Task: estimate the r2SCAN+rVV10 result for Be2C(111) covered by Ti2AlC(0001) (remark: this method failed a lab check: work of separation).
Answer: interface separation energy 3.66 J/m^2

Task: estimate the r²SCAN result for Er3Si5/Cd2SeTe(110).
Answer: interface energy -0.32 J/m^2

Q: What does r2SCAN with hybrid band edges give for the interface between a-Hf0.9B0.1O1.95 and GaN (remark: a learned potential made the glass)?
A: The valence band offset (VBO, barrier for holes) is 0.943 eV.

Q: What does r2SCAN+rVV10 give for hexagonal BN(0001) covered by Ag5SbS4(010)?
A: The interface separation energy is 0.21 J/m^2, the shortest interfacial contact distance is 3.26 Å and the interface dipole potential is 0.15 eV.